Simulation summary

We ran HSE06 on near-interfacial V_O defect with one H atom added, a-Al2O3 on a-SiO2 (depth in a-SiO2 = 0.5 Å, relative to interface 1) (remark: one site in one model; the defect moves or rebonds away from this site; includes a wider rearrangement of the stack; not checked against measurements) and found that its binding energy (positive if bound) relative to interstitial H 4.3 Å into the amorphous SiO2 (Fermi level at the CBM of amorphous Al2O3) is 0.64 eV. We ran HSE06 + one-dimensional multiphonon theory on a substitutional Fe impurity at the Hf site in hafnon (HfSiO4) (net magnetization 6 μB (q = 0), 5 μB (q = -1)) (remark: the spin is unsure; from an extrapolated curve; near or past the s-wave limit, so it only shows fast capture; such values missed their lab check badly, and real capture can be far faster) and found that its direct multiphonon capture cross-section at 300 K (hole capture at charge -1) is 5.3e-14 cm², its direct multiphonon capture cross-section at 150 K (hole capture at charge -1) is 1.1e-13 cm², its direct multiphonon capture cross-section at 450 K (hole capture at charge -1) is 3.6e-14 cm², its direct multiphonon capture coefficient at 300 K (hole capture at charge -1) is 3.3e-07 cm³/s and its activation energy of the capture cross-section near 300 K (hole capture at charge -1) is -0.03 eV. When SiH3SiH2 adsorbed on Si/Ti-terminated Ti5Si3(0001) is calculated with r2SCAN+rVV10//rev-vdW-DF2 (remark: the same calculation in rev-vdW-DF2 missed its lab check; run without spin, with rev-vdW-DF2's change with spin added; the program warned about an electronic state), the formation energy (against SiH4(g) and H2(g)) is -2.59 eV. When SiH3SiH2SiH2* on Si-terminated Mo3Si(110) precovered by N(CH3)2* at 3.7 nm⁻² (1.35 nm² surface supercell) is calculated with rev-vdW-DF2 (remark: the layer rearranges into a higher form than its reference, and a lower one may exist; the search may have missed a lower arrangement of the layer), the net Bader charge on the adsorbate is -0.53 e, the work function change on adsorption is 0.46 eV and the highest harmonic wavenumber of the adsorbate is 2175 cm-1.